* dehydrated a-SiO₂ (strained, exposed Si sites, 1.4 free OH nm⁻²), O atom (in C2H3O2; bonded to C) of reacted acetic acid (split into C2H3O2 (on Si) and H (on O)), coverage 0.69 per nm²: r2SCAN on r2SCAN+rVV10 geometries (remark: one small patch, and a learned potential made the glass; the surface is metastable, as it has a lower form; other products may be lower) Bader charge of O (ground state) -1.20 e, Bader charge of O (with the core hole, counting its charge) -0.67 e, adsorbate's gain of Bader electrons with the core hole (which overstates the charge transfer) 0.09
* gas-phase reaction TaMeCl4 → TaCl4 + Me: r2SCAN-D4//PBE0-D3(BJ) bond dissociation enthalpy at 298 K 217.7 kJ/mol
* the reaction CHC* → CH* + C* on Si-terminated HfSi(210) (axes b < c < a): harmonic transition-state theory on rev-vdW-DF2 (remark: this method missed its lab check on barriers; the surface itself rearranges) log10 of the forward rate constant in s⁻¹ (200 °C) -2.9, log10 of the forward rate constant in s⁻¹ (300 °C) 0.0, log10 of the forward rate constant in s⁻¹ (400 °C) 2.0, log10 of the backward rate constant in s⁻¹ (300 °C, per site at unit coverages) 3.6
* a-Hf₂Si₂O₅N₂, reaction Si-O + H2O → Si-OH + H-O of one molecule with one Si-O bond, at one 1.62 Å bond picked for a low transition state and for a low product, with the attacked Si bonded to 3 O and 1 N, and the leaving O to 2 Si at an angle of 132° to the bond: transition-state theory on r2SCAN+rVV10 (remark: not checked against measurements; a learned potential made the glass; other bonds change too; may be several orders of magnitude too high; the search is unsure in glasses with a metal; rough, as the saddle's unstable mode wasn't resolved; includes a lasting rearrangement of the glass; no tunnelling or back reaction) log10 of the rate per bond in s⁻¹ (in equilibrium with the gas at 1 bar, 25 °C) -15.4
* isolated neutral Xe–Xe diatomic system, lowest electronic state found: scalar-relativistic r2SCAN highest occupied orbital energy (0.35 Å apart) -2.77 eV, highest occupied orbital energy (0.4 Å apart) -4.17 eV, highest occupied orbital energy (0.45 Å apart) -4.76 eV, highest occupied orbital energy (0.5 Å apart) -7.91 eV, highest occupied orbital energy (0.6 Å apart) -5.84 eV, highest occupied orbital energy (0.7 Å apart) -5.15 eV
* MoCl₅ adsorbate on TiN(111) capped with a saturated NH layer in place of the next N layer, coverage 1.08 per nm², intact: r2SCAN+rVV10 (remark: an idealized termination) deformation energy of the surface 0.13 eV, deformation energy of the adsorbate 0.36 eV, interaction energy of the deformed adsorbate and surface -2.95 eV, nonlocal dispersion term of the adsorption energy -0.49 eV, zero-point energy change on adsorption 0.00 eV, highest harmonic wavenumber of the adsorbate 441 cm-1
* atomic Cl adsorbed on bare wurtzite ZnO(10-10), coverage 0.75 per nm²: r2SCAN+rVV10 (remark: not checked against measurements; a self-trapped state could be lower; the gap nearly closes, so it's sensitive to the cell and method) adsorption energy (negative if bound) -2.15 eV, adsorption energy (against half a free Cl2 molecule) -0.84 eV
* a-Ir₆₅Si₃₅, melt-quenched: DFT (PBEsol) (remark: not fully relaxed; a learned potential made the glass) shortest distance from Si to the nearest Si 2.52 Å, shortest distance from Si to the nearest Ir 2.28 Å, shortest distance from Ir to the nearest Ir 2.54 Å